Crystal	Space group	Case	Functional	Remark	Result
ZrHfO₄	Pc, No. 7	S-on-O substitution (S_O), polar orthorhombic phase, Hf and Zr in alternate (001) planes, charge -1, spin 1/2, on the O site with 1 Hf and 2 Zr at a mean 2.11 Å, about C1 symmetry, nucleus: Zr with 7 O at 2.01 to 2.34 Å, 3.83 Å from the atom with the most spin	HSE	hardly checked against measurements for such a metal; the orbital term is left out, and may be large; the isotropic part lacks core polarization	b(⁹¹Zr) (axial hf coupling, A∥ = a + 2b) 0.76 MHz
amorphous In-Zn-O with In:Zn = 5:1	-	O atom (bonded to 4 In; 3.11 Å from the defect) at interstitial H (charge -1; as H on metal; nearest metals In at 1.8 Å, In at 1.9 Å, In at 3.0 Å, In at 3.5 Å and Zn at 3.6 Å)	r²SCAN	such values missed their lab check; a learned potential made the glass; usually not the lowest form at this charge	¹⁷O quadrupolar coupling constant C_Q -1.33 MHz; quadrupole asymmetry parameter η 0.54
initially unpassivated GaAs(110) with bromine adsorbed to an areal density of 11.8 atoms/nm²	-	reaction Br(g) → Br(surface), surface unit cell of 1.35 nm²	HSE06//r²SCAN+rVV10	r2SCAN+rVV10 missed its lab check on metals; a rebuilt layer, which a real surface needn't reach	average ΔE of reaction over the coverage range from zero to the present coverage -2.29 eV
amorphous indium gallium zinc oxide with an atomic ratio of In:Ga:Zn = 4:1:1	-	In atom (bonded to 6 O; 3.73 Å from the defect) at an O vacancy with one H 3.5 Å away (charge -1; as H on metal; the missing O was bonded to 2 In and 1 Ga; the metals nearest to the vacant site are In at 1.7 Å, In at 1.8 Å, In at 2.1 Å, In at 3.0 Å and In at 3.6 Å)	r²SCAN	not checked against measurements; a learned potential made the glass; it may ionize in a larger cell; metals trap two of the electrons, and in HSE06 such forms are almost never as stable as charge +1; without the cell's charged background, about 0.2 eV higher per unit of positive charge; with the core hole its sign may differ	initial-state contribution to the In 1s binding energy shift from the average over In atoms in the defect-free film -0.16 eV; defect-induced initial-state shift in the In 1s binding energy of the same atom 0.07 eV
bare β-Si₃N₄ (101̄0) surface	-	F atom (bonded to H, and to Si of the surface) of intact adsorbed HF, surface concentration Γ = 0.76 nm⁻²	HSE06 ΔSCF on r²SCAN+rVV10 geometries	not checked against measurements; at best metastable, as a reacted form is lower; less sure, as electrons probably drifted into a level that the hole pulls down	ΔBE(F 1s) vs. F bonded to H in HF(g) 1.61 eV
amorphous In-Zn-O with In:Zn = 1:3	-	Zn atom (bonded to 5 O; to 4 O without the defect; 3.97 Å from the defect) at an O vacancy (charge 0; the missing O was bonded to 1 In and 3 Zn; nearest metals In at 1.7 Å, Zn at 1.8 Å, Zn at 2.1 Å, Zn at 2.5 Å and In at 3.3 Å)	r²SCAN	such values missed their lab check; a learned potential made the glass; it may ionize in a larger cell; the sign means little, as η is near 1	nuclear quadrupole coupling constant C_Q of ⁶⁷Zn 18.5 MHz; quadrupole asymmetry parameter η 0.99
reaction Pt(CH3)3(Cp)* + H* → Pt(CH3)2(Cp)* + CH4* on Si-terminated PtSi(011) (axes b < a < c) precovered with 2.5 H per nm²	-	1.58 nm² surface supercell	harmonic transition-state theory on RPBE//rev-vdW-DF2	may be too fast, as any rise to the separated fragments isn't counted	log10(k_f/s⁻¹) at 200 °C, per site at unit coverages 1.6; log10(k_f/s⁻¹) at 300 °C, per site at unit coverages 3.4; log10(k_f/s⁻¹) at 400 °C, per site at unit coverages 4.8
the aqueous cleavage of the Si-N bond of SiH(OH)2-NHSiH3 (a cluster model of silicon nitride) by two HF	-	3 further explicit waters, etchant at 1 mol/L, its parts already together, associative path	r²SCAN-D4/SMD//B3LYP-D4	this method missed its lab check; the change with temperature is unreliable; ωB97M-V's Si-N barriers are far below those from measured etch rates	log10 of the pseudo-first-order Eyring rate constant per bond in s⁻¹ at 80 °C and 1 mol/L preassociated etchant 5.0
aqueous reaction of H₂O₂ with Ge(OH)₂F-GeH₃ (a model cluster for germanium) that oxidizes the Ge–Ge bond	-	stepwise oxidative pathway, 1 M etchant, 3 added explicit waters	LC-ωPBE-D3(BJ)/SMD//B3LYP-D4	this method missed its lab check	relative Gibbs energy of the pre-reactive complex (25 °C, separated reactants as zero) 26.5 kJ mol⁻¹; G(adduct intermediate) − G(separated reactants) at 25 °C 51.1 kJ mol⁻¹; second transition-state free energy at 25 °C for germanium–oxygen bond formation with hydrogen transfer and cleavage of the Ge–Ge and O–O bonds, referenced to infinitely separated reactants 139.3 kJ mol⁻¹; ΔG_PC relative to isolated reactants (T = 25 °C) -337.8 kJ mol⁻¹
interstitial Zn near the interface of amorphous SiO2 on amorphous InGaZnO4 (model 2)	-	0.7 Å into the amorphous SiO2 from interface 1, bonded to 4 O at charge +2, bonded to 4 O at charge 0, Fermi level at the VBM of amorphous InGaZnO4, against hcp Zn	HISS	one site in one model; a hybrid's energy for a metal is a doubtful reference; not checked against measurements	formation energy (q = +1) -2.67 eV
monoclinic ZrO2	P21/c	Mg on Zr's site next to N on O's site, in its lowest form at each charge	DD-r²SCAN	not checked against measurements	defect relaxation volume in charge state +2 at E_F = E_VBM 3.7 Å^3; ΔV_rel (q = +2, E_F = E_C) 4.4 Å^3
amorphous In-Ga oxide (In:Ga = 1:1)	-	O atom (bonded to 3 Ga; 3.03 Å from the defect) at an O vacancy (charge +2; the missing O was bonded to 1 In and 2 Ga; nearest metals Ga at 1.7 Å, Ga at 1.8 Å, In at 2.1 Å, Ga at 2.9 Å and Ga at 3.2 Å)	LAK on r²SCAN geometries	such values missed their lab check; a learned potential made the glass; includes a lasting rearrangement of the glass	¹⁷O quadrupolar coupling constant C_Q 5.22 MHz
monoclinic HfO₂	-	vacancy-N pair (v_O–N_O), on O bonded to 4 Hf at 2.20 Å on average and O bonded to 3 Hf at 2.08 Å on average, magnetization 0 μB per cell at charge +1 and 1 μB per cell at charge 0	HSE	such barriers missed their lab check, and real ones can be far lower	classical e⁻ capture barrier (CCD curve crossing, q_initial = +1) 0.07 eV; Marcus electron-capture barrier, q = +1 0.05 eV
sapphire (Al₂O₃)	-	Cl-Ca pair (Cl_O–Ca_Al), charge +2, spin 1, about C1 symmetry, nucleus: Ca with 7 O at 2.09 to 2.84 Å and 1 Cl at 2.50 Å, part of the defect, 4.04 Å from the atom with the most spin	DD-PBE0 on HSE06 geometries	-	C_Q(⁴³Ca) -3.93 MHz; Voronoi atomic spin population ρ 0.029 electrons
amorphous In-Ga-Zn oxide (In:Ga:Zn = 1:4:1)	-	15 O atoms (those within 4 Å of the defect) at an O vacancy (charge 0; the missing O was bonded to 2 Ga; nearest metals Ga at 1.7 Å, Ga at 1.7 Å, Zn at 2.7 Å, Ga at 2.9 Å and Zn at 3.1 Å)	r²SCAN	not checked against measurements; a learned potential made the glass	site-averaged initial-state O 1s CLBE shift relative to the same sites without the defect 0.07 eV
hexagonal GaN	-	Be-Ca pair (Beᵢ–Ca_Ga), charge +1, atom: Ca with 4 N at 2.22 to 2.29 Å, part of the defect	PBEsol ΔSCF on r²SCAN geometries	such values missed their lab check, which had only other elements	Ca 2p core-level binding energy shift relative to substitutional Ca on the Ga site in charge state -1 1.07 eV
amorphous indium gallium zinc oxide with an atomic ratio of In:Ga:Zn = 10:1:1	-	O atom (neighbours In at 2.06 Å (which has 5 O), In at 2.10 Å (5 O), In at 2.17 Å (5 O); 2.54 Å from the defect) at an O vacancy (charge 0; the missing O was bonded to 3 In and 1 Ga; nearest metals Ga at 1.5 Å, In at 2.2 Å, In at 2.2 Å, In at 2.8 Å and In at 3.6 Å), 1 eV smearing, energy calibration from the experimental ZnO peak position	r²SCAN with half a core hole	not checked against measurements; a learned potential made the glass; the structure isn't a minimum in HSE06; includes a lasting rearrangement of the glass	O K-edge XANES peak height (absolute cross section, peak 1 of 3) 0.86 Mb; peak absorption cross section at the oxygen K edge (2nd peak out of 3) 0.79 Mb; photoabsorption cross-section σ at the 3rd of 3 O K-edge peaks 0.78 Mb
near-interface O_i at the GaN(0001)/Al₂O₃ interface	-	GaN(0001) Ga-face/amorphous Al₂O₃, interface 1, 3.8 Å into the Al₂O₃, bonds to 2 Al + 1 O (q = 0), to 3 Al (q = -2)	HSE	one site in one model; this method missed its lab check	energy of the 0/-2 transition level relative to the valence-band edge of GaN 1.02 eV; E_c − E(0/-2), GaN 2.19 eV; thermodynamic charge-state transition energy (0/-2) measured from the valence band top of amorphous Al₂O₃ 1.85 eV; E_CBM(a-Al₂O₃) − ε(0/-2) 3.59 eV
diamond cubic Si	Fd-3m	Au on Si's site next to Sn on Si's site, charge +1, spin 1, about C3v symmetry, nucleus: Au with 3 Si at 2.42 Å and 1 Sn at 2.70 Å, part of the defect and with the most spin	HSE	the ground state is unsure	Voronoi atomic spin population ρ 0.317 electrons; atomic s spin population ρ_s (PAW sphere) -0.005 electrons; p-projected spin magnetization within the atom's PAW sphere 0.168 electrons; integrated d spin density inside the atomic PAW sphere 0.046 electrons
Ru at the (114)[11̄0] Σ9 STGB of fcc Cu	-	GB solute coverage = 0.92 atoms nm⁻²	r²SCAN	this method missed its lab check; a lower structure may exist	segregation energy at the most stable site, relative to the most stable site in bulk Cu (negative = bound) -0.22 eV
Nb₄N₃	I4/mmm, No. 139	interstitial Li (Liᵢ) diffusion	r²SCAN	not checked against measurements	migration barrier within the (001) plane 1.53 eV; barrier to long-range 3D migration 1.91 eV; highest saddle-point energy along the Li diffusion path relative to bulk Li 5.02 eV
the reaction HCOOH* → COOH* + H* on Rh(111) precovered with 9.9 F per nm²	-	1.01 nm² cell	harmonic transition-state theory on rev-vdW-DF2	this method missed its lab check on clean surfaces' barriers; the barrier may be too high, as the path starts above the reactants' lowest state	base-10 logarithm of the forward reaction rate constant in s⁻¹ at 200 °C 2.0; base-10 logarithm of the forward reaction rate constant in s⁻¹ at 300 °C 3.8; base-10 logarithm of the forward reaction rate constant in s⁻¹ at 400 °C 5.0; log10 of the backward rate constant in site⁻¹ s⁻¹ at 300 °C and unit coverages 5.2
WSe₂	-	Se primary knock-on atom (PKA), 2H polytype, 3-fold W-coordinated, 150-atom supercell at 0 K, r2SCAN+rVV10 lattice constants, recoil ~3° off a bond axis, pointing towards that neighbour, 3° from the nearest bond direction, 46° from the c axis, impact parameter 0.1 Å to the W atom 2.5 Å ahead, single trajectory at a 35.7 eV recoil	r²SCAN molecular dynamics	-	PE at 692.94 fs, referenced to the perfect lattice 18.42 eV; PE at 1040.77 fs, referenced to the perfect lattice 17.15 eV
amorphous In-Ga-O with In:Ga = 2:1	-	O atom (neighbours Ga at 1.97 Å (which has 4 O), In at 2.17 Å (5 O), In at 2.22 Å (6 O), In at 2.24 Å (5 O); 2.65 Å from the defect) at an O vacancy (charge 0; the missing O was bonded to 4 In; nearest metals In at 1.8 Å, In at 1.9 Å, In at 2.4 Å, In at 2.5 Å and Ga at 3.5 Å), 1 eV smearing, energy calibration from the experimental ZnO peak position	r²SCAN with a full core hole	such values missed their lab check; a learned potential made the glass	O K-edge absorption onset at a cross section of 0.25 Mb 532.07 eV; center of gravity of the O K-edge absorption from 528 to 548 eV 538.35 eV; position of the 1st of 3 absorption peaks at the O K edge 533.5 eV; absorption peak position E_peak at the O K edge (peak 2 of 3) 536.4 eV; O K-edge absorption peak energy (3rd of 3 peaks) 538.9 eV
4H-SiC	-	H-Ga pair (Hᵢ–Ga_Si), 4H polytype, quasi-cubic silicon site, -1 charge state, spin-1/2, approximately Cs symmetry	HSE	this charge is never the stable one	total net spin on carbon atoms 0.34 electrons; total net spin on gallium atoms 0.01 electrons; total net spin on hydrogen atoms 0.48 electrons; total net spin on silicon atoms 0.16 electrons
(100) surface of β-ZrF₄	-	reaction Zr* + F* + CH3COOH(g) → Zr(CH3COO)* + HF(g) at a top Zr atom (originally bonded to 6 F), surface unit cell of 1.54 nm²	rev-vdW-DF2//r²SCAN+rVV10	not checked against measurements	energy change on ligand uptake -0.52 eV
HfSSe (Se-Hf-S from the bottom) on SnS₂ bilayer with the SnS₂ layer on AbC and the HfSSe layer on BcA sites	-	stacking listed bottom to top, anions in uppercase, layers strained to a common in-plane lattice constant	rev-vdW-DF2	not checked against measurements	VBM relative to the vacuum level above -5.897 eV; E_CBM − E_vac (top side) -5.393 eV
inward diffusion of S at the Si-terminated C49-TiSi₂(021) surface	-	axes a < c < b, 1.2 S atoms/nm², from its most stable site up to 2.37 Å deep to that 2.37 to 4.73 Å deep	BEEF-vdW + harmonic transition-state theory on rescaled rev-vdW-DF2 geometries and vibrations	not checked against measurements; the real surface would probably be partly covered by its own adatoms; a host atom moved far off its site; metastable, as a structure with a displaced host atom lies over 1 eV lower	base-10 logarithm of the rate constant in s⁻¹ at 200 °C -17.7; base-10 logarithm of the rate constant in s⁻¹ at 300 °C -12.4; base-10 logarithm of the rate constant in s⁻¹ at 400 °C -8.7
Al,Cl-codoped monoclinic Hf₀.₅Zr₀.₅O₂ (P21/c) with Al on 6.25% of cation sites and Cl on 3.12% of anion sites	-	zero external stress, random alloy modelled by one Hf₁₅Zr₁₅Al₂O₆₂Cl₂ SQS	DFT-LDA	not checked against measurements	average ion-clamped dielectric constant ε_∞ 5.09
AlN with dual cation substitution by Zn (16.7%) and Zr (16.7%) in the layered-hexagonal (h-BN-type) phase, layers held planar	-	+1% biaxial strain relative to the wurtzite phase's (0001) plane, one Al₃₂Zn₈Zr₈N₄₈ SQS cell	r²SCAN	not checked against measurements	lattice constant a 3.257 Å; c-axis lattice parameter 4.600 Å
Hf₀.₅Zr₀.₅O₂:(La,Ta) in the polar Pca2₁ phase, on 6.25% and 6.25% of cation sites respectively	-	-2% biaxially strained (001) film, disorder represented by a single Hf₁₄Zr₁₄La₂Ta₂O₆₄ SQS, concerted polarization flip via Pbcm as the oxygens pass between cations from one side of their plane to the other	HSE06 on r²SCAN+rVV10 geometries	-	computed electronic band gap (at the transition state) 5.11 eV
a bilayer of GaSe-type GaInS2 (S-Ga-In-S from the bottom) on SnS2 in AbC AbbA stacking	-	sites lettered from the bottom, anions in capitals, strained to a common lattice	rev-vdW-DF2 with spin-orbit coupling	not checked against measurements	VB maximum position w.r.t. the vacuum above the slab (at 0.28 of the Γ→K segment) -6.660 eV; fraction of the VBM state localized on layer 1 from the bottom 12 %; fraction of the VBM state localized on layer 2 from the bottom 88 %; conduction band edge at M with respect to the vacuum level above the slab -5.783 eV; wavefunction weight on layer 1 from the bottom at the conduction band edge E_c 96 %; wavefunction weight on layer 2 from the bottom at the conduction band edge E_c 4 %